First-principles data

[PBEsol] ordered Hf0.25Zr0.25Ti0.5O2 (P1): E_mix (ref. ZrTiO4 and HfTiO4, both Pc) = 0.088 meV/atom